HfNi₄P₂ (space group No. 136) by DFT (PBEsol) -> formation energy -0.9 eV/atom
SrIn₂Se₂ (space group No. 166) by r²SCAN+rVV10 -> formation energy -1.2 eV/atom
Ta₂CrRu (space group No. 225) by DFT (r2SCAN) -> formation energy -0.3 eV/atom
LiMgHgGa (space group F-43m) by DFT (r2SCAN) -> formation energy -0.2 eV/atom